With DFT-r2SCAN, we obtain for the F_N-Be_Ga associate in wurtzite gallium mononitride (charge -1, C1 but nearly Cs symmetry, atom: the defect's Be, with 1 F and 3 N as neighbours) an on-site force constant along the stiffest axis (all other atoms fixed) of 12.9 eV/Å², a middle eigenvalue of the on-site force-constant matrix with all other atoms held fixed of 12.2 eV/Å² and a minimum principal value of the onsite force-constant tensor Φ_ii (all other atoms clamped) of 9.52 eV/Å².
Calculations on the band of the bend of OH bonded to Al (mixed with the Al-O stretch of OH bonded to Al; motion of the slab's own bonds; the higher in wavenumber of 2 such; one mode per cell) at the reacting site before the step O-H* + HfCl4 → O-HfCl3* + HCl on OH-terminated amorphous Al2O3 (7.2 OH nm⁻²) (cell area 1.1 nm²) with rev-vdW-DF2 (remark: such values missed their lab check in r2SCAN+rVV10; one small patch, and a learned potential made the glass; other bonds also changed, which the equation doesn't show) yield a harmonic vibrational frequency of 727 cm⁻¹.
Calculations on an unsupported (10-10)-oriented slab of 8 cation layers from the P-3m1 hexagonal polymorph of La2O3 (pristine surface, indexed using lattice parameters 3.9, 3.9 and 6.1 Å) with LDA on r2SCAN+rVV10 geometries (remark: not checked against measurements) yield a surface energy σ (mean of both faces) of 1.60 J m-2, a ΔE relative to bulk P-3m1 hexagonal phase of 297.3 meV per cation and an abs. face-to-face vacuum-level offset of 0.04 eV.
With rev-vdW-DF2, we obtain for HCOOH on rhodium(111) with a Me-amd precoverage of 2.5 per nm² (1.57 nm² cell, Me-amd: N,N'-dimethylacetamidinate) a q_ads (Bader) of -0.13 e, a work function change upon adsorption, ΔΦ of 0.52 eV and an upper end of the adsorbate's harmonic vibrational spectrum of 2986 cm⁻¹.
With HSE06 on r2SCAN geometries, we obtain for an O atom (bonded to 3 Ga; 2.60 Å from the defect) at an O vacancy (charge 0; the missing O was bonded to 1 Ga and 2 Zn; nearest metals Ga at 1.5 Å, Zn at 1.5 Å, Zn at 2.1 Å, Ga at 3.2 Å and Zn at 3.4 Å) in amorphous gallium zinc oxide with an atomic Ga:Zn ratio of 1:2 (remark: such values missed their lab check; a learned potential made the glass) a ¹⁷O NMR quadrupolar coupling parameter C_Q of 5.96 MHz.
With HSE06 ΔSCF, we obtain for an O atom (bonded to 3 Al at 1.80 to 1.98 Å; 4.7 Å from the defect's centre; 1.2 Å into the amorphous Al2O3 from the interface) at an O vacancy (charge +2; 2.0 Å into the amorphous Al2O3 from the interface) in a stack of Al2O3 on InGaZnO4 (both amorphous) (remark: atoms' shifts narrowly missed their lab check; one small model of the interface; includes a wider rearrangement of the stack; not converged with the cell's size) an E_B − ⟨E_B⟩ for O 1s (average taken inside the amorphous Al2O3 without the defect) of 0.76 eV.
Calculations on vanadium incorporated on the Si sublattice in beta-trisilicon tetranitride (P63/m, hexagonal) (charge -1, spin 1, about Cs symmetry, nucleus: V with 4 N at 1.88 to 1.94 Å, part of the defect and with the most spin) with DFT-HSE06 yield an integrated spin magnetization in the atom's Voronoi volume of 1.812 electrons, an integrated s spin density inside the atomic PAW sphere of 0.013 electrons, a site-projected net spin of p character (PAW sphere) of 0.012 electrons and an atomic d spin population ρ_d (PAW sphere) of 1.774 electrons.
With TASK on r2SCAN+rVV10 geometries, we obtain for a Pca2_1 Hf0.5Zr0.5O2(111) ferroelectric capacitor with Rh(111) electrodes under short-circuit boundary conditions (6 cation planes thick, ordered alloy, fcc Rh strained to fit the film, abrupt single-domain model, polarization counted from cubic fluorite, with 1/2 F added for each outermost cation at its top interface, polarized toward the top interface) (remark: not checked against measurements; rough, as the potential in the film isn't linear; the film became distorted at an interface) a top-contact Schottky barrier for electrons minus that of the stoichiometric contact of 0.39 eV.
With harmonic transition-state theory on r2SCAN+rVV10//rev-vdW-DF2, we obtain for the reaction IrO(EtCp)* → Ir(EtCp)* + O* on Ir(100) (remark: the same calculation in rev-vdW-DF2 missed its lab check on barriers; an adsorbate's ring lies on the surface, and has nearly left its metal) a 200 °C forward rate constant, log10(k/s⁻¹) of 7.4, a 300 °C forward rate constant, log10(k/s⁻¹) of 8.3 and a 400 °C forward rate constant, log10(k/s⁻¹) of 8.9.
With ωB97M-V/SMD//B3LYP-D4, we obtain for the Si–H bond-breaking reaction of Si(OSiH3)3–H, a cluster model for native SiO_x on Si, with OH⁻(aq) (extra explicit waters: 3, etchant: 1 M, mechanism: associative) (remark: this method missed its lab check) an electronic energy change from the isolated reactants to the first TS (silicon–oxygen bond formation and hydrogen transfer) of -21.1 kJ mol⁻¹ and a ΔE(TS3, H transfer) relative to isolated reactants of -37.5 kJ mol⁻¹.
Calculations on NO adsorbed on bare wurtzite ZnO(10-10) (coverage 0.75 per nm², intact) with ωB97M-V//r2SCAN+rVV10 (remark: not checked against measurements) yield an adsorbate binding energy E_b (more negative = stronger binding) of -0.38 eV.
Calculations on a free-standing (101) film of 8 cation layers cut from polar orthorhombic (Pca21) HfO2 (polar axis c, with 3 HCl taken up on each face per 36 Å² cell) with r2SCAN+rVV10 (remark: not checked against measurements; it may have no barrier to the lower form; only metastable) yield an avg. bond length (cation layer no. 1 from the +P surface) of 2.222 Å, an avg. bond length (cation layer no. 2 from the +P surface) of 2.141 Å, an avg. bond length (cation layer no. 3 from the +P surface) of 2.109 Å, an avg. bond length (cation layer no. 4 from the +P surface) of 2.112 Å, an avg. bond length (cation layer no. 5 from the +P surface) of 2.126 Å and an avg. bond length (cation layer no. 6 from the +P surface) of 2.110 Å.
With PBEsol on r2SCAN geometries, we obtain for In-for-Ta substitution in amorphous Ta50C25N25 (average over sites) (remark: not checked against measurements; a learned potential made the glass; only 1 site gave a value; sites were chosen for an easy hop of the host's atom) a binding energy to a neighboring Ta vacancy (positive = attractive) of 0.62 eV, a barrier to jump into a neighbouring Ta vacancy of 0.19 eV and an E_a(vacancy hop) − E_a(Ta self-hop), from barrier difference minus vacancy binding of -2.21 eV.
With r2SCAN with HSE06 band edges, we obtain for K_i in rutile germanium oxide (dopant-favourable growth limit, μ_K − μ_K(elemental) = -2.24 eV) (remark: a lower state may be missing; not checked against measurements) a charge-state +1 formation energy (E_F at the VB maximum) of 6.75 eV and a ΔH_f (E_F = E_VBM + E_g/2) of 8.63 eV.
Calculations on the aqueous cleavage of the Al-N bond of Al(OH)2(H2O)-NHAl(OH)2(H2O) (a cluster model of AlN) by oxalic acid (3 further explicit waters, etchant at 1 mol/L, a path on which the metal first binds the new group) with PBE0-D3(BJ)/SMD//B3LYP-D4 (remark: this method missed its lab check; no saddle was found, so a constrained structure stands in for it; includes the metal's uptake of water; the metal may hold too few waters; forms with a further bridge, which can be much lower, were left out) yield a ΔG of TS2 vs. separated reactants (Al–O formation, 25 °C) of -27.2 kJ mol⁻¹.
Calculations on CH3CH adsorbed on Al-terminated D023-ZrAl3(110) with r2SCAN+rVV10//rev-vdW-DF2 (remark: the same calculation in rev-vdW-DF2 missed its lab check) yield a formation energy (reference species: CH4(g), H2(g)) of 1.29 eV.
With PBE0-D3(BJ)/SMD//B3LYP-D4, we obtain for aqueous Ge–Ge hydrolysis of the germanium model cluster Ge(OH)2F–GeH3 (neat H₂O, associative path, 3 added explicit H₂O) (remark: this method missed its lab check; ωB97M-V's barriers for Ge and SiGe are far above those from measured etch rates) a Δ‡G at 25 °C (greatest increase from the reactants or any preceding local minimum) of 155.1 kJ mol⁻¹ and a log10(k_Eyring/s⁻¹) per bond at 25 °C in pure water of -14.4.
Calculations on a free-standing (001) slab of monoclinic (P21/c) HfO2 with 6 cation layers (dopants in the second cation layer: 1 Y for Hf and 1 interstitial H in a bare 2×1 cell of 53 Å²) with PBEsol on r2SCAN+rVV10 geometries (remark: the same calculation in r2SCAN+rVV10 missed its lab check; includes a move of the H to the surface) yield a dopant segregation energy E_seg referenced to the film's middle layers (negative when segregation is favoured) of -1.012 eV per Y.
Calculations on the Mg_Ga-Mg_Ga associate in zinc-blende gallium monophosphide (charge -1, spin 1/2, about C2v symmetry, nucleus: Ga with 4 P at 2.31 to 2.37 Å, 2.31 Å from the atom with the most spin, mean of 2 alike) with PBEsol on HSE06 geometries (remark: probably depends on the cell's size; the isotropic part lacks core polarization) yield an A_iso(⁶⁹Ga) of -24.3 MHz and a dipolar hyperfine coupling T(⁶⁹Ga) (A∥ = A_iso + 2T) of -0.99 MHz.
Calculations on the Ag-doped (11-21)[1-100] symmetric tilt grain boundary in hcp Ru (replacing Ru, 2.39 solute atoms per nm²) with DFT-r2SCAN yield a nearest-neighbor Ag-Ru distance (shortest) of 2.59 Å, a Bader charge of the Ag solute of -0.11 e and an expansion normal to the boundary relative to the clean boundary of 0.04 Å.
With ωB97M-V/C-PCM//B3LYP-D4, we obtain for aqueous-phase hydrolysis of the Si–O linkage in Si(CH3)2(OH)-OSiH3, a cluster mimicking a low-dielectric-constant organosilicate, with the assistance of NH3 (extra explicit waters: 3, etchant: 1 M, mechanism: associative) (remark: this method missed its lab check; in ωB97M-V/SMD it lies below a neighboring minimum, so is no barrier from that side) a ΔG at 25 °C from the separated reactants to the first transition state (Si–O bond formation with hydrogen transfer) of 82.8 kJ mol⁻¹.
With PBEsol ΔSCF on HSE06 geometries, we obtain for a Hf atom (bonded to 5 O at 1.89 to 2.20 Å; 2.8 Å into the amorphous HfO2 from the SiO2/HfO2 interface nearest the channel's lower face) in a stack of HfO2 with an interfacial layer of SiO2 on Si0.5Ge0.5(001) strained to match silicon (remark: atoms' shifts narrowly missed their lab check; one small model of the interface; the alloy is an ordered stand-in; a final state kept from drawing electrons into an empty level; the frozen core made Hf's shifts 21% too large in test molecules) a Hf 4f chemical shift from the average binding energy in the bulk-like region of the amorphous HfO2 of -0.06 eV, an initial-state contribution to the Hf 4f core-level shift relative to the mean line inside the amorphous HfO2 of -0.18 eV and a Hf 4f final-state shift vs. the mean BE inside the a-HfO2 layer of 0.12 eV.
With binary-encounter-Bethe (BEB) theory on G0W0 levels//ωB97X-D3(BJ), we obtain for gaseous ZnClI (name: chloroiodozinc) (remark: not checked against measurements) an ionization rate constant K_iz for Maxwellian electrons at T_e = 2 eV of 3.7e-16 m³/s, an ionization rate constant K_iz for Maxwellian electrons at T_e = 3 eV of 3e-15 m³/s, an ionization rate constant K_iz for Maxwellian electrons at T_e = 5 eV of 1.9e-14 m³/s and an ionization rate constant K_iz for Maxwellian electrons at T_e = 10 eV of 9e-14 m³/s.
With LAK on r2SCAN geometries, we obtain for an O atom (bonded to 1 In, 1 Ga and 1 Zn; 3.42 Å from the defect) at interstitial H (charge -1; as H on metal; nearest metals In at 1.8 Å, Zn at 2.2 Å, In at 2.8 Å, In at 3.2 Å and In at 3.2 Å) in amorphous In-Ga-Zn-O (In:Ga:Zn = 10:1:1) (remark: such values missed their lab check; a learned potential made the glass; usually not the lowest form at this charge; includes a lasting rearrangement of the glass) a ¹⁷O NMR quadrupolar coupling parameter C_Q of 4.40 MHz.